First-principles data

Within r2SCAN, the Pt-Ga-Sn compound PtGaSn [F-43m, No. 216] is found to have an interband contribution to ε2 at 3 eV of 14 and an interband contribution to ε2 at 5 eV of 5.9.
Within r2SCAN, the Hf-Zn-Ga compound Hf6ZnGa2 [P-62m, No. 189] is found to have an interband contribution to ε2 at 3 eV of 11 and an interband contribution to ε2 at 5 eV of 9.7.
the Eu-Ni compound EuNi2 [Fd-3m, No. 227] was studied in r2SCAN, where its interband contribution to ε2 at 0.5 eV equals 33, its interband contribution to ε2 at 0.75 eV equals 34, its interband contribution to ε2 at 1 eV equals 44, its interband contribution to ε2 at 1.25 eV equals 41, its interband contribution to ε2 at 1.5 eV equals 26 and its interband contribution to ε2 at 2 eV equals 22.
Within r2SCAN, the Mg-Pd-In compound Mg3Pd12In [P4/mmm, No. 123] is found to have an interband contribution to ε2 at 3 eV of 9.5 and an interband contribution to ε2 at 5 eV of 4.7.
palladium zinc arsenide (Pd8Zn2As) [Immm, No. 71] was studied in r2SCAN, where its interband contribution to ε2 at 3 eV equals 11 and its interband contribution to ε2 at 5 eV equals 5.4.
Within r2SCAN, the Co-Cu-Be compound CoCu3Be4 [P4/mmm, No. 123] is found to have an interband contribution to ε2 at 0.5 eV of 47, an interband contribution to ε2 at 0.75 eV of 53, an interband contribution to ε2 at 1 eV of 42, an interband contribution to ε2 at 1.25 eV of 38, an interband contribution to ε2 at 1.5 eV of 22 and an interband contribution to ε2 at 2 eV of 12.
Within r2SCAN, the Ru-Al compound RuAl3 [Cmcm, No. 63] is found to have an interband contribution to ε2 at 0.5 eV of 8.8, an interband contribution to ε2 at 0.75 eV of 12, an interband contribution to ε2 at 1 eV of 17, an interband contribution to ε2 at 1.25 eV of 25, an interband contribution to ε2 at 1.5 eV of 24 and an interband contribution to ε2 at 2 eV of 13.
Mg2Zn2Ga3 [C2/m] was studied in r2SCAN, where its interband contribution to ε2 at 0.5 eV equals 104, its interband contribution to ε2 at 0.75 eV equals 67, its interband contribution to ε2 at 1 eV equals 58, its interband contribution to ε2 at 1.25 eV equals 49, its interband contribution to ε2 at 1.5 eV equals 38 and its interband contribution to ε2 at 2 eV equals 26.
Mg2PtZn3 [R-3m] was studied in r2SCAN, where its interband contribution to ε2 at 0.5 eV equals 40, its interband contribution to ε2 at 0.75 eV equals 31, its interband contribution to ε2 at 1 eV equals 32, its interband contribution to ε2 at 1.25 eV equals 30, its interband contribution to ε2 at 1.5 eV equals 27 and its interband contribution to ε2 at 2 eV equals 20.
Within r2SCAN, the Au-Zn compound Au4Zn3 [R-3m, No. 166] is found to have an interband contribution to ε2 at 3 eV of 5.4 and an interband contribution to ε2 at 5 eV of 3.8.
CaLaRu2Si2 [P4mm] was studied in r2SCAN, where its interband contribution to ε2 at 0.5 eV equals 11, its interband contribution to ε2 at 0.75 eV equals 20, its interband contribution to ε2 at 1 eV equals 15, its interband contribution to ε2 at 1.25 eV equals 23, its interband contribution to ε2 at 1.5 eV equals 18 and its interband contribution to ε2 at 2 eV equals 22.
yttrium nickel ruthenium boride (YNi2RuB) [P4/mmm, No. 123] was studied in r2SCAN, where its interband contribution to ε2 at 0.5 eV equals 21, its interband contribution to ε2 at 0.75 eV equals 39, its interband contribution to ε2 at 1 eV equals 36, its interband contribution to ε2 at 1.25 eV equals 32, its interband contribution to ε2 at 1.5 eV equals 29 and its interband contribution to ε2 at 2 eV equals 29.
Mg2RhSi3 [P63/mmc] was studied in r2SCAN, where its interband contribution to ε2 at 3 eV equals 23 and its interband contribution to ε2 at 5 eV equals 11.
Within r2SCAN, the Hf-Rh-Sn compound HfRhSn [P-62c, No. 190] is found to have an interband contribution to ε2 at 0.5 eV of 26, an interband contribution to ε2 at 0.75 eV of 14, an interband contribution to ε2 at 1 eV of 20, an interband contribution to ε2 at 1.25 eV of 26, an interband contribution to ε2 at 1.5 eV of 21 and an interband contribution to ε2 at 2 eV of 22.
the La-Mg-Al compound LaMg14Al [P-6m2, No. 187] was studied in r2SCAN, where its interband contribution to ε2 at 3 eV equals 4.9 and its interband contribution to ε2 at 5 eV equals 1.1.
the Ca-Rh-Pt compound Ca4RhPt [C2/c, No. 15] was studied in r2SCAN, where its interband contribution to ε2 at 3 eV equals 6.8 and its interband contribution to ε2 at 5 eV equals 4.6.
Nb5Pt4Cu [P4/mmm] was studied in r2SCAN, where its interband contribution to ε2 at 3 eV equals 17 and its interband contribution to ε2 at 5 eV equals 12.
Within r2SCAN, Ca8Mg2Sn [Immm] is found to have an interband contribution to ε2 at 0.5 eV of 69, an interband contribution to ε2 at 0.75 eV of 40, an interband contribution to ε2 at 1 eV of 29, an interband contribution to ε2 at 1.25 eV of 20, an interband contribution to ε2 at 1.5 eV of 13 and an interband contribution to ε2 at 2 eV of 8.1.
the Ca-Sn-Bi compound CaSnBi [Cmcm, No. 63] was studied in r²SCAN+rVV10, where its interband contribution to ε2 at 3 eV equals 6.9 and its interband contribution to ε2 at 5 eV equals 5.4.
Within r2SCAN, the Pd-Pt-Cu compound Pd2Pt2Cu5 [P-1, No. 2] is found to have an interband contribution to ε2 at 0.5 eV of 75, an interband contribution to ε2 at 0.75 eV of 48, an interband contribution to ε2 at 1 eV of 43, an interband contribution to ε2 at 1.25 eV of 37, an interband contribution to ε2 at 1.5 eV of 31 and an interband contribution to ε2 at 2 eV of 20.
YMg2GaGe2 [Pmc21] was studied in r2SCAN, where its interband contribution to ε2 at 0.5 eV equals 85, its interband contribution to ε2 at 0.75 eV equals 42, its interband contribution to ε2 at 1 eV equals 30, its interband contribution to ε2 at 1.25 eV equals 30, its interband contribution to ε2 at 1.5 eV equals 27 and its interband contribution to ε2 at 2 eV equals 25.
the Mg-Zr compound Mg3Zr [P4/nmm, No. 129] was studied in r2SCAN, where its interband contribution to ε2 at 0.5 eV equals 48, its interband contribution to ε2 at 0.75 eV equals 77, its interband contribution to ε2 at 1 eV equals 101, its interband contribution to ε2 at 1.25 eV equals 57, its interband contribution to ε2 at 1.5 eV equals 39 and its interband contribution to ε2 at 2 eV equals 20.
Within r2SCAN, the Ni-Cu-Zn compound NiCu2Zn [P4/mmm, No. 123] is found to have an interband contribution to ε2 at 3 eV of 9.1 and an interband contribution to ε2 at 5 eV of 7.0.
Within r2SCAN, AgCu2SiS4 [I-42m, No. 121] is found to have an interband contribution to ε2 at 0.5 eV of 19, an interband contribution to ε2 at 0.75 eV of 9.5, an interband contribution to ε2 at 1 eV of 4.7, an interband contribution to ε2 at 1.25 eV of 2.0, an interband contribution to ε2 at 1.5 eV of 1.4 and an interband contribution to ε2 at 2 eV of 0.54.